Computed values

orthorhombic La₃Sn₅ (Cmcm, no. 63), r2SCAN cell and atomic positions, with c > a > b
functional: r2SCAN
average Fermi velocity: 3.35 ×10⁵ m/s

cubic La₃Al (Pm3̄m, no. 221), DFT-r2SCAN optimised crystal structure
functional: r2SCAN
remark: the lattice has imaginary phonons at 295 K in one or more functionals
average Fermi velocity: 4.00 ×10⁵ m/s

Ir5Sn7 (I4mm), r2SCAN structure
functional: r2SCAN
average Fermi velocity: 4.25 ×10⁵ m/s

orthorhombic lutetium tritelluride (Cmcm, no. 63), r2SCAN-relaxed structure, a < c < b
functional: r2SCAN + SOC
remark: without dispersion, so weakly bound layers or chains may lie too far apart
average Fermi velocity: 14.8 ×10⁵ m/s

zeta-CoZn₁₃, r2SCAN-relaxed structure, c < b < a
functional: LAK
average Fermi velocity: 9.46 ×10⁵ m/s

ThCr2Si2-type SrCo₂Si₂ (I4/mmm, no. 139), DFT-r2SCAN optimised crystal structure
functional: LAK
average Fermi velocity: 5.82 ×10⁵ m/s

hexagonal Zr₅ZnSb₃ (P6₃/mcm, no. 193), DFT-r2SCAN optimised crystal structure
functional: r2SCAN + SOC
average Fermi velocity: 3.55 ×10⁵ m/s

La2RhIn8 (P4/mmm), r2SCAN structure
functional: r2SCAN + SOC
average Fermi velocity: 7.34 ×10⁵ m/s

CsCl-type CaHg, DFT-r2SCAN optimised crystal structure
functional: LAK
average Fermi velocity: 9.62 ×10⁵ m/s

rhombohedral NbBe₃ (R3̄m, no. 166), DFT-r2SCAN optimised crystal structure
functional: r2SCAN + SOC
average Fermi velocity: 4.19 ×10⁵ m/s

orthorhombic YRh₃Si₂ (Imma, no. 74), r2SCAN-relaxed structure, c < a < b
functional: r2SCAN
average Fermi velocity: 5.70 ×10⁵ m/s

orthorhombic Sr₃Tl₅ (Cmcm, no. 63), r2SCAN cell and atomic positions, with c > a > b
functional: PBEsol
average Fermi velocity: 4.42 ×10⁵ m/s